## trigonal La₂O₃(0001)/cubic Si(111)
r²SCAN+rVV10 results
shortest film–substrate distance: 1.69 Å

## Pm-3m HoMg(100) on Fm-3m Cu(100)
r²SCAN+rVV10 results
ideal work of separation (W_sep): 2.82 J m⁻²
shortest film–substrate distance: 2.59 Å
work function difference (HoMg minus Cu): -1.53 eV

## β′-NbRu(101)/hexagonal Mg(101̄1)
r²SCAN+rVV10 results
ideal work of separation (W_sep): 2.65 J m⁻²
shortest film–substrate distance: 2.59 Å
work function difference (NbRu minus Mg): 0.668 eV

## RbLaNb₂O₇(001) [#123]
DFT (r2SCAN) results
remark: may be polar
surface energy γ: 1.2 J m⁻²

## Pm-3m BaZrO3(110) on R32 Ga7Te10(01-12)
r²SCAN+rVV10 with HSE06 band edges results
valence-band offset (BaZrO₃ minus Ga₇Te₁₀): -3.00 eV
conduction-band offset (BaZrO₃ minus Ga₇Te₁₀): 0.196 eV

## amorphous SiO₂/HfO₂ with a dipole layer of Ho oxide
DFT (r2SCAN) results
remark: a learned potential made the glass
thickness increase: 2.47 Å
formation energy E_f per cation (crystalline oxide reference): -0.033 eV

## Al₀.₁₂₅Ga₀.₈₇₅N/Al₀.₈₁₂₅Ga₀.₁₈₇₅N heterojunction grown on Al₀.₁₂₅Ga₀.₈₇₅N(0001)
HSE06 + SOC results
conduction-band offset (Al₀.₈₁₂₅Ga₀.₁₈₇₅N minus Al₀.₁₂₅Ga₀.₈₇₅N): 0.873 eV
calculated energy gap of Al₀.₁₂₅Ga₀.₈₇₅N: 3.49 eV
calculated energy gap of Al₀.₈₁₂₅Ga₀.₁₈₇₅N: 4.73 eV

## rock-salt LiF(100)/monoclinic Gd₃BiO₃(201̄), coincidence cell 2
r²SCAN+rVV10 results
ideal work of separation (W_sep): 0.358 J m⁻²
shortest film–substrate distance: 2.29 Å
interface dipole Δ: -3.23 eV